Simulation summary

Calculations on a pair of neutral Cd and In atoms in vacuum (lowest state identified, atoms colliding head-on, vs. initial relative kinetic energy) with scalar-relativistic ωB97M-V (remark: not checked against measurements) yield a minimum internuclear distance at a collision energy of 1000 eV of 0.718 Å and a minimum internuclear distance at a collision energy of 3000 eV of 0.519 Å.
With scalar-relativistic ωB97M-V, we obtain for a pair of neutral Be and Ta atoms in vacuum (lowest state identified, atoms colliding head-on, vs. initial relative kinetic energy) (remark: not checked against measurements; lacks spin-orbit coupling, which matters here) a minimum internuclear distance at a collision energy of 1 eV of 1.841 Å, a minimum internuclear distance at a collision energy of 3 eV of 1.615 Å, a minimum internuclear distance at a collision energy of 10 eV of 1.304 Å, a minimum internuclear distance at a collision energy of 30 eV of 1.042 Å and a minimum internuclear distance at a collision energy of 100 eV of 0.792 Å.
Calculations on a pair of neutral Ne and K atoms in vacuum (lowest state identified, atoms colliding head-on, vs. initial relative kinetic energy) with scalar-relativistic CCSD(T) (remark: not checked against measurements) yield a minimum internuclear distance at a collision energy of 1 eV of 2.032 Å, a minimum internuclear distance at a collision energy of 3 eV of 1.759 Å, a minimum internuclear distance at a collision energy of 10 eV of 1.458 Å, a minimum internuclear distance at a collision energy of 30 eV of 1.154 Å, a minimum internuclear distance at a collision energy of 100 eV of 0.813 Å and a minimum internuclear distance at a collision energy of 300 eV of 0.593 Å.
With scalar-relativistic Hartree-Fock, we obtain for a pair of neutral In and Tl atoms in vacuum (lowest state identified, atoms colliding head-on, vs. initial relative kinetic energy) (remark: not checked against measurements) a minimum internuclear distance at a collision energy of 300 eV of 1.032 Å, a minimum internuclear distance at a collision energy of 1000 eV of 0.770 Å and a minimum internuclear distance at a collision energy of 3000 eV of 0.566 Å.
Calculations on a pair of neutral Ag and Sn atoms in vacuum (lowest state identified, atoms colliding head-on, vs. initial relative kinetic energy) with scalar-relativistic PBE0 (remark: not checked against measurements) yield a minimum internuclear distance at a collision energy of 1000 eV of 0.716 Å and a minimum internuclear distance at a collision energy of 3000 eV of 0.518 Å.
With scalar-relativistic r2SCAN, we obtain for a pair of neutral Nb and Ag atoms in vacuum (lowest state identified, atoms colliding head-on, vs. initial relative kinetic energy) (remark: not checked against measurements) a minimum internuclear distance at a collision energy of 1000 eV of 0.689 Å and a minimum internuclear distance at a collision energy of 3000 eV of 0.4877 Å.
Calculations on a pair of neutral As and Sr atoms in vacuum (lowest state identified, atoms colliding head-on, vs. initial relative kinetic energy) with scalar-relativistic r2SCAN (remark: not checked against measurements) yield a minimum internuclear distance at a collision energy of 1 eV of 2.068 Å, a minimum internuclear distance at a collision energy of 3 eV of 1.930 Å, a minimum internuclear distance at a collision energy of 10 eV of 1.689 Å, a minimum internuclear distance at a collision energy of 30 eV of 1.416 Å, a minimum internuclear distance at a collision energy of 100 eV of 1.116 Å and a minimum internuclear distance at a collision energy of 300 eV of 0.849 Å.
Calculations on a pair of neutral H and Cd atoms in vacuum (lowest state identified, atoms colliding head-on, vs. initial relative kinetic energy) with scalar-relativistic ωB97M-V (remark: not checked against measurements) yield a minimum internuclear distance at a collision energy of 1000 eV of 0.197 Å and a minimum internuclear distance at a collision energy of 3000 eV of 0.1056 Å.
Calculations on a pair of neutral B and Lu atoms in vacuum (lowest state identified, atoms colliding head-on, vs. initial relative kinetic energy) with scalar-relativistic CCSD(T) (remark: not checked against measurements) yield a minimum internuclear distance at a collision energy of 1000 eV of 0.4101 Å and a minimum internuclear distance at a collision energy of 3000 eV of 0.2672 Å.
Calculations on a pair of neutral Be and Au atoms in vacuum (lowest state identified, atoms colliding head-on, vs. initial relative kinetic energy) with scalar-relativistic CCSD(T) (remark: not checked against measurements) yield a minimum internuclear distance at a collision energy of 1000 eV of 0.3972 Å and a minimum internuclear distance at a collision energy of 3000 eV of 0.254 Å.
With scalar-relativistic ωB97M-V, we obtain for a pair of neutral Ar and Lu atoms in vacuum (lowest state identified, atoms colliding head-on, vs. initial relative kinetic energy) (remark: not checked against measurements) a minimum internuclear distance at a collision energy of 1000 eV of 0.589 Å and a minimum internuclear distance at a collision energy of 3000 eV of 0.419 Å.
With scalar-relativistic CCSD(T), we obtain for an isolated pair of neutral Fe and Ta atoms (lowest electronic state found, head-on collision, by centre-of-mass energy) (remark: not checked against measurements; lacks spin-orbit coupling, which matters here) a minimum internuclear distance at a collision energy of 10 eV of 1.397 Å, a minimum internuclear distance at a collision energy of 30 eV of 1.239 Å and a minimum internuclear distance at a collision energy of 100 eV of 1.033 Å.